DFT results

When an O atom (bonded to 3 In and 1 Ga; 2.56 Å from the defect) at interstitial H (charge +1; as a hydroxyl; nearest metals In at 2.6 Å, Ga at 2.6 Å, Ga at 2.7 Å, In at 2.9 Å and In at 2.9 Å) in amorphous In-Ga-O with In:Ga = 3:1 is calculated with LAK on r2SCAN geometries (remark: such values missed their lab check; a learned potential made the glass), the C_Q(¹⁷O) is 2.58 MHz.
When an O atom (bonded to 2 In, 1 Ga and 1 Zn; 3.38 Å from the defect) at an O vacancy (charge +2; the missing O was bonded to 1 In, 1 Ga and 1 Zn; nearest metals Ga at 2.4 Å, In at 2.5 Å, Zn at 2.6 Å, Ga at 2.8 Å and Zn at 3.3 Å) in amorphous InGaZnO4 of low density (5.24 g/cm³) is calculated with LAK on r2SCAN geometries (remark: such values missed their lab check; a learned potential made the glass), the C_Q(¹⁷O) is -1.99 MHz.